Computed values

- D019 Mg3Al: r2SCAN theoretical density 2.01 g/cm3, decomposition energy ΔEd (compound minus competing phases) 19 meV per atom, energy of cohesion 2.17 eV per atom, total density of states (TDOS) at EF 0.47 per eV per atom
- millerite (nickel monosulfide) (R3m): r2SCAN theoretical density 5.43 g/cm3, decomposition energy ΔEd (compound minus competing phases) 32 meV per atom, energy of cohesion 4.26 eV per atom, total density of states (TDOS) at EF 0.38 per eV per atom; vs expt.: density = 5.3 g/cm³ (millerite), cohesive energy = 4.12 eV per atom (millerite)
- MnFeCo2 (P4/mmm): r2SCAN theoretical density 8.27 g/cm3, decomposition energy ΔEd (compound minus competing phases) 15 meV per atom, energy of cohesion 4.54 eV per atom, total density of states (TDOS) at EF 0.32 per eV per atom
- Cd3Ga2Se6 (R3): r2SCAN theoretical density 5.16 g/cm3, decomposition energy ΔEd (compound minus competing phases) 46 meV per atom, energy of cohesion 2.90 eV per atom
- CaLaMgTaO6 (Pc): r2SCAN theoretical density 6.48 g/cm3, decomposition energy ΔEd (compound minus competing phases) -22 meV per atom, energy of cohesion 6.66 eV per atom
- Zr6ZnBi2 (P-62m): r2SCAN theoretical density 8.36 g/cm3, decomposition energy ΔEd (compound minus competing phases) -44 meV per atom, energy of cohesion 4.88 eV per atom, total density of states (TDOS) at EF 0.46 per eV per atom
- FeAl2B2 (P4/mbm): r2SCAN theoretical density 4.59 g/cm3, decomposition energy ΔEd (compound minus competing phases) 61 meV per atom, energy of cohesion 4.97 eV per atom, total density of states (TDOS) at EF 0.30 per eV per atom
- TlLa3O6 (Ia-3): r2SCAN theoretical density 6.75 g/cm3, decomposition energy ΔEd (compound minus competing phases) 81 meV per atom, energy of cohesion 5.99 eV per atom
- In2GeTe (I-42d): r²SCAN+rVV10 theoretical density 5.54 g/cm3, decomposition energy ΔEd (compound minus competing phases) 6 meV per atom, energy of cohesion 3.18 eV per atom
- shandite-type Rh3Pb2Se2: r2SCAN theoretical density 10.37 g/cm3, decomposition energy ΔEd (compound minus competing phases) 9 meV per atom, total density of states (TDOS) at EF 0.42 per eV per atom; vs expt.: density = 10.63 g/cm³ (directly measured, not X-ray)
- LaCu4Al (Cmmm): r2SCAN theoretical density 7.17 g/cm3, decomposition energy ΔEd (compound minus competing phases) -4 meV per atom, energy of cohesion 4.13 eV per atom, total density of states (TDOS) at EF 0.48 per eV per atom
- copper metavanadate (P-1): r²SCAN+U theoretical density 3.96 g/cm3, decomposition energy ΔEd (compound minus competing phases) -4 meV per atom
- Mn3Ga2O8 (C2/m): r2SCAN theoretical density 5.11 g/cm3, decomposition energy ΔEd (compound minus competing phases) 20 meV per atom, energy of cohesion 4.98 eV per atom
- SrRu3O9 (P21/m): r2SCAN theoretical density 5.60 g/cm3, decomposition energy ΔEd (compound minus competing phases) 53 meV per atom, energy of cohesion 4.94 eV per atom, total density of states (TDOS) at EF 0.38 per eV per atom
- AgCoPO4 (P-1): r²SCAN+U+rVV10 theoretical density 5.42 g/cm3, decomposition energy ΔEd (compound minus competing phases) -16 meV per atom
- YMoF6 (R-3): r2SCAN theoretical density 3.41 g/cm3, decomposition energy ΔEd (compound minus competing phases) 57 meV per atom, energy of cohesion 5.36 eV per atom
- CaSc4O6 (Cmcm): r2SCAN theoretical density 4.11 g/cm3, decomposition energy ΔEd (compound minus competing phases) 50 meV per atom, energy of cohesion 6.67 eV per atom, total density of states (TDOS) at EF 0.32 per eV per atom
- TaMnAl (Cmcm): r2SCAN theoretical density 9.73 g/cm3, decomposition energy ΔEd (compound minus competing phases) -26 meV per atom, energy of cohesion 5.24 eV per atom, total density of states (TDOS) at EF 0.59 per eV per atom
- Hf2Zr2O (P-3): r2SCAN theoretical density 9.89 g/cm3, decomposition energy ΔEd (compound minus competing phases) 0 meV per atom, energy of cohesion 6.60 eV per atom, total density of states (TDOS) at EF 0.35 per eV per atom
- magnesium hexafluorostannate (R-3): r2SCAN theoretical density 3.99 g/cm3, decomposition energy ΔEd (compound minus competing phases) -94 meV per atom, energy of cohesion 4.45 eV per atom
- farringtonite trimagnesium phosphate: r2SCAN theoretical density 2.76 g/cm3, decomposition energy ΔEd (compound minus competing phases) -52 meV per atom, energy of cohesion 5.52 eV per atom; vs expt.: density = 2.76 g/cm³ (farringtonite, calculated X-ray density)
- LaRhIn (P-62m), spin-restricted: r2SCAN theoretical density 8.49 g/cm3, energy of cohesion 4.73 eV per atom, total density of states (TDOS) at EF 0.777 per eV per atom
- La2Ni2Ge (Immm): r2SCAN theoretical density 7.69 g/cm3, decomposition energy ΔEd (compound minus competing phases) 54 meV per atom, energy of cohesion 4.75 eV per atom, total density of states (TDOS) at EF 0.35 per eV per atom
- copper selenophosphate (I-42m): r2SCAN theoretical density 5.46 g/cm3, energy of cohesion 3.35 eV per atom
- Ruddlesden-Popper Sr3Cr2O7 (I4/mmm): r2SCAN theoretical density 5.46 g/cm3, decomposition energy ΔEd (compound minus competing phases) 8 meV per atom, energy of cohesion 5.43 eV per atom, total density of states (TDOS) at EF 0.39 per eV per atom
- sulvanite-type copper tantalum selenide (P-43m): r²SCAN+rVV10 theoretical density 6.46 g/cm3, decomposition energy ΔEd (compound minus competing phases) -70 meV per atom, energy of cohesion 4.49 eV per atom
- MnCuAl2 (I4/mmm): r2SCAN theoretical density 5.33 g/cm3, decomposition energy ΔEd (compound minus competing phases) 66 meV per atom, energy of cohesion 3.79 eV per atom, total density of states (TDOS) at EF 0.44 per eV per atom
- PbY2O2 (I4/mmm): r2SCAN theoretical density 6.71 g/cm3, decomposition energy ΔEd (compound minus competing phases) -27 meV per atom, energy of cohesion 6.15 eV per atom, total density of states (TDOS) at EF 0.24 per eV per atom
- Ti6AuGa5 (Immm): r2SCAN theoretical density 7.33 g/cm3, decomposition energy ΔEd (compound minus competing phases) -4 meV per atom, energy of cohesion 4.33 eV per atom, total density of states (TDOS) at EF 0.45 per eV per atom
- weberite-type Na2Te2O7: r2SCAN theoretical density 5.01 g/cm3, decomposition energy ΔEd (compound minus competing phases) -51 meV per atom, energy of cohesion 3.80 eV per atom
- K2P (R-3m): r2SCAN theoretical density 1.95 g/cm3, decomposition energy ΔEd (compound minus competing phases) 35 meV per atom, energy of cohesion 2.09 eV per atom
- V5GaC2 (Immm): r2SCAN theoretical density 6.39 g/cm3, decomposition energy ΔEd (compound minus competing phases) 48 meV per atom, energy of cohesion 5.66 eV per atom, total density of states (TDOS) at EF 0.39 per eV per atom